DFT results

According to r2SCAN, a (11-20) slab of In1 Se2 V1 (No. 187) (6.6 Å thick) has a ⟨d_NN⟩ of 2.522 Å, an extent of the slab's atomic coordinates along the surface normal of 5.393 Å and a shortest nearest-neighbor distance of 2.327 Å.

At the r2SCAN level, the (100) surface of Ni4GeSi3 (Pmn21) (8.3 Å film) shows a ⟨d_NN⟩ of 2.253 Å, an extent of the slab's atomic coordinates along the surface normal of 6.953 Å and a shortest nearest-neighbor distance of 2.206 Å.

According to HSE06, a (110) slab of ordered Hg0.5Zn0.5Se (No. 122) (10.4 Å thick) has a ⟨d_NN⟩ of 2.481 Å, an extent of the slab's atomic coordinates along the surface normal of 8.961 Å and a shortest nearest-neighbor distance of 2.396 Å.

At the r2SCAN level, a (110) slab of Ca2 Ge1 Zn3 (No. 26) (7.6 Å thick) shows a ⟨d_NN⟩ of 2.669 Å, an extent of the slab's atomic coordinates along the surface normal of 6.479 Å and a shortest nearest-neighbor distance of 2.431 Å.

According to r2SCAN, a (10-10) slab of Cu3 Ge1 (No. 194) (13.6 Å thick) has a ⟨d_NN⟩ of 2.534 Å, an extent of the slab's atomic coordinates along the surface normal of 12.16 Å and a shortest nearest-neighbor distance of 2.486 Å.

According to r2SCAN, a (10-10) slab of N2 O1 Ti6 (No. 162) (8.9 Å thick) has a ⟨d_NN⟩ of 2.017 Å, an extent of the slab's atomic coordinates along the surface normal of 7.378 Å and a shortest nearest-neighbor distance of 1.914 Å.

According to r2SCAN, a (100) slab of Pd3 Ta1 (No. 59) (6.8 Å thick) has a ⟨d_NN⟩ of 2.680 Å, an extent of the slab's atomic coordinates along the surface normal of 4.617 Å and a shortest nearest-neighbor distance of 2.610 Å.

According to r2SCAN, a (001) slab of As1 Au1 Te1 (No. 12) (19.7 Å thick) has a ⟨d_NN⟩ of 2.555 Å, an extent of the slab's atomic coordinates along the surface normal of 18.42 Å and a shortest nearest-neighbor distance of 2.475 Å.

At the r2SCAN level, a (10-10) slab of N1 Ti3 (No. 167) (7.3 Å thick) shows a ⟨d_NN⟩ of 1.992 Å, an extent of the slab's atomic coordinates along the surface normal of 5.933 Å and a shortest nearest-neighbor distance of 1.878 Å.

According to PBEsol, a (10-10) slab of Fe5 Si1 (No. 164) (6.8 Å thick) has a ⟨d_NN⟩ of 2.328 Å, an extent of the slab's atomic coordinates along the surface normal of 5.489 Å and a shortest nearest-neighbor distance of 2.287 Å.

According to r2SCAN, a (10-11) slab of Pt2 Sn5 (No. 166) (7.8 Å thick) has a ⟨d_NN⟩ of 2.748 Å, an extent of the slab's atomic coordinates along the surface normal of 6.818 Å and a shortest nearest-neighbor distance of 2.679 Å.

According to r2SCAN, a (110) slab of Heusler TiFe2Ga (6.1 Å thick) has a ⟨d_NN⟩ of 2.488 Å, an extent of the slab's atomic coordinates along the surface normal of 4.409 Å and a shortest nearest-neighbor distance of 2.475 Å.